Simulation summary

Within PBEsol, a (101)-oriented surface of tetragonal SrCo$_{2}$As$_{2}$ (I4/mmm, no. 139) (3.7 Å thick film) is found to have a workfunction of 4.44 eV.